DFT results

Formula	Space group	Case	Method	Remark	Result
Sr4Ca4SiGe3	I4mm	-	SevenNet-l3i5 (machine-learned potential)	-	formation energy -0.54 eV per atom
Sr₂Au₃AgGa₄	P4̄m2	neutral Au vacancy (V(Au)) (5-fold site), 30-atom simulation cell	r2SCAN	-	mean outward shift of the defect site's first shell of neighbours -0.165 Å; largest shift of a host atom 0.317 Å
Hf₂Ta₂C₃	R3m	neutral Hf interstitial (Hfᵢ), 28-site supercell, all Δμ = 0 relative to the elemental phases	PET-OMat-S (machine-learned potential)	-	formation energy 7.92 eV
Pt₂B	P6₃/mmc	substitutional In impurity at the Pt site (In(Pt)), substitution level 1/16	PBEsol	-	density of states within about 0.4 eV of the Fermi level 0.417 states/eV per atom
TiWMoAl	F4̄3m	-	PET-OMAD-S (machine-learned potential)	without LO-TO splitting	highest zone-center phonon 339 cm⁻¹
ZrPd2Au	I4/mmm	Cu substituting for Pd, 1 in 16	r2SCAN	-	substitution energy 1.10 eV
YRhH6	R-3m	Er substituting for Y, 1 in 4	PBEsol	doubtful	net spin moment of the cell 2.841 μB; largest spin moment on one atom 2.698 μB
CaCo₂SiGe	I4mm	substitutional Sn impurity at the Si site (Sn(Si)), substitution level 1/5	optB86b-vdW	-	density of states within about 0.4 eV of the Fermi level 0.567 states/eV per atom
ScHf₅C₆	C2/m	substitutional Nb impurity at the Hf site (Nb(Hf)) (site 1 of 3), substitution level 1/20	HSE06	-	density of states within about 0.4 eV of the Fermi level 0.170 states/eV per atom
Ta₆Mo	I4/mmm	-	HSE06	-	density of states within about 0.4 eV of the Fermi level 0.948 states/eV per atom
FePTe	P2₁/c	neutral Te-on-Fe antisite defect (Te(Fe)), 36-atom simulation cell	HSE06	-	calculated widest gap near the Fermi level 0.649 eV; calculated gap between filled and empty levels 0.245 eV
BaScAuS3	P21/m	(010) surface, 7.8 Å film	HSE06	-	ionization energy 5.85 eV
NbMoSe₃Te	P3̄m1	substitutional S impurity at the Se site (S(Se)) (site 3 of 3), substitution level 1/18	r2SCAN+rVV10	-	density of states within about 0.4 eV of the Fermi level 0.425 states/eV per atom
CoC₆N₆H₃	P3̄1m	neutral N interstitial (Nᵢ), 32-site supercell, all Δμ = 0 relative to the elemental phases	HSE06	doubtful: it includes the strain energy of another functional's geometry	formation energy 5.51 eV
TiMnS4	P2/m	-	r2SCAN+rVV10	-	mean spacing of the layers 5.882 Å
Mn₆Fe₆Pt₂CoNi	I4mm	-	r2SCAN	-	density 9.128 g/cm³; mean distance to the nearest neighbour 2.620 Å; lattice constant a 5.303 Å; lattice constant c 15.17 Å; mean distance from Ni to its 12 nearest neighbours 2.644 Å; mean distance from Co to its 12 nearest neighbours 2.639 Å
Nb₂S₃	C2/m	-	MACE-MPA-0 (machine-learned potential)	-	elastic Debye temperature 367.9 K
Sc₂InAl₂N₅	Imm2	(010) slab, 8.8 Å thick film	HSE12	-	ionization energy 4.86 eV
Cr3Si	Pm-3n	Ag substituting for Cr, 1 in 24	r2SCAN	-	density of states within about 0.4 eV of the Fermi level 0.720 states/eV per atom
TaRh₃	-	(0001) thin film, thickness ≈ 11 Å, Ni substituted for the outermost Rh	HSE12s	-	density of states within about 0.2 eV of the Fermi level 0.406 states/eV per atom
Pd₅InSe	P4/mmm	-	r2SCAN	-	volume 16.6 Å³ per atom
LiSrMgSiN₃	C2/m	-	r2SCAN	-	volume 12.3 Å³ per atom
AuAsTe	C2/m	(100) slab, 11.5 Å thick film	r2SCAN+rVV10	-	density of states within about 0.2 eV of the Fermi level 0.137 states/eV per atom
LuSF	R3̄m	(112̄0) slab, 5.8 Å thick film	HSE06	-	calculated smallest direct gap 3.423 eV